Simulation summary

[Co(C2H3O2)2(H2O)4]+ in aqueous media (octahedral, singlet, ligand bound by 2 carboxyl O; ligand, in any protonation state: acetate) was studied in ωB97M-V/SMD//B3LYP-D4 with no outer waters, where its lowest Wiberg bond order from Co to the ligand's carboxyl O equals 0.41, its highest Wiberg bond order from Co to the ligand's carboxyl O equals 0.44, its lowest Wiberg bond order from Co to water equals 0.29 and its highest Wiberg bond order from Co to water equals 0.39.